ωB97M-V//ωB97X-D3(BJ) gives the gas-phase dissociation SiCl3(OPh)⁻ → SiCl3 + OPh⁻ (remark: not checked against measurements) a dissociation energy at 0 K of 2.53 eV.
ωB97M-V//ωB97X-D3(BJ) gives the gas-phase dissociation FeF(CO)2⁻ → Fe(CO)2 + F⁻ (remark: not checked against measurements; the double hybrid and the other functionals disagree; unsure, as CCSD(T) disagrees; spin-contaminated) a dissociation energy at 0 K of 3.41 eV.
ωB97M-V//ωB97X-D3(BJ) gives gas-phase fragmentation of the ReOF4⁻ anion to ReF4⁻ and atomic oxygen (remark: not checked against measurements; far from the other functionals; a ground state's spin is unsure) a dissociation energy at 0 K of 5.86 eV.
ωB97M-V//ωB97X-D3(BJ) gives cleavage of free PFBr2⁺ into PBr2 and F with the charge retained on the F fragment (remark: not checked against measurements) a dissociation energy at 0 K of 12.57 eV.
ωB97M-V//ωB97X-D3(BJ) gives the unimolecular decomposition of the isolated B(NCO)3 cation to B(NCO)2 + NCO⁺ (remark: not checked against measurements) a dissociation energy at 0 K of 6.45 eV.
ωB97M-V//ωB97X-D3(BJ) predicts that the gas-phase dissociation TaCl3(OiPr)⁺ → TaCl3⁺ + OiPr (remark: not checked against measurements) has a dissociation energy at 0 K of 5.90 eV.
ωB97M-V//ωB97X-D3(BJ) gives the gas-phase dissociation BBr3(OMe2)⁻ (in loosely held pieces) → BBr3⁻ + Me2O (remark: not checked against measurements) a dissociation energy at 0 K of 1.80 eV.
ωB97M-V//ωB97X-D3(BJ) predicts that the gas-phase dissociation Ti(allyl)Cl3⁺ (rearranged) → Ti(allyl)Cl2 + Cl⁺ (remark: not checked against measurements) has a dissociation energy at 0 K of 7.84 eV.
ωB97M-V//ωB97X-D3(BJ) gives the gas-phase dissociation In(allyl)Me2⁺ → In(allyl)Me⁺ + CH3 (remark: not checked against measurements) a dissociation energy at 0 K of 1.50 eV.
ωB97M-V//ωB97X-D3(BJ) predicts that the gas-phase dissociation ZnH(OEt)⁻ → ZnH⁻ + OEt (remark: not checked against measurements; a structure keeps a stray imaginary mode; the ion is at best metastable) has a dissociation energy at 0 K of 2.73 eV.
ωB97M-V//ωB97X-D3(BJ) predicts that the gas-phase dissociation MoO2F2⁺ → MoO2F + F⁺ (remark: not checked against measurements) has a dissociation energy at 0 K of 10.88 eV.
ωB97M-V//ωB97X-D3(BJ) gives the gas-phase dissociation (CF3)2CO⁺ → CF3C(O)CF2 + F⁺ (parent molecule: hexafluoroacetone) (remark: not checked against measurements) a dissociation energy at 0 K of 10.93 eV.
ωB97M-V//ωB97X-D3(BJ) predicts that the gas-phase dissociation SiMe(OMe)⁻ → Si(OMe)⁻ + CH3 (remark: not checked against measurements; more diffuse functions might bind the anion more; the ion is at best metastable) has a dissociation energy at 0 K of 2.86 eV.
ωB97M-V//ωB97X-D3(BJ) predicts that loss of a neutral S atom from gaseous PdS⁻ to give Pd⁻ (remark: not checked against measurements) has a dissociation energy at 0 K of 4.00 eV.
ωB97M-V//ωB97X-D3(BJ) gives the gas-phase fragmentation [Rh(O)H2]⁺ (rearranged structure) → H⁺ + Rh(O)H (remark: not checked against measurements) a dissociation energy at 0 K of 7.39 eV.
ωB97M-V//ωB97X-D3(BJ) gives the gas-phase dissociation SiCl2(OiPr)⁻ → SiCl2⁻ + OiPr (remark: not checked against measurements) a dissociation energy at 0 K of 4.57 eV.